{"compound": "Fr2NiH4", "space_group": "I4/mmm", "system": "at 3 GPa", "method": "PBEsol", "strong-absorption onset (α = 10 μm⁻¹) [eV]": 2.638, "power reflection coefficient at 589 nm [%]": 15.46, "589 nm refractive index": 2.251, "extinction coefficient k at 589 nm": 0.286, "193 nm refractive index": 2.008, "extinction coefficient k at 193 nm": 0.922}
{"compound": "Ca4ZnTe5", "space_group": "R-3m", "method": "PBEsol", "conduction-band effective mass [m₀]": 0.44}
{"compound": "Ag2SbF8", "space_group": "C2/m", "method": "HSE06+D3(BJ)", "remark": "doubtful: it includes the strain energy of another functional's geometry", "formation energy from the elements [eV atom⁻¹]": -1.7}
{"compound": "Ti2ZrSe5Te", "space_group": "#156", "method": "HSE06", "computed VBM–CBM gap [eV]": 0.0}